Formula; Symmetry; Method; Average DOS within approximately ±0.2 eV of the Fermi level [states/eV per atom]
Co1 Fe1 Ta4; I422; optB88-vdW; 1.027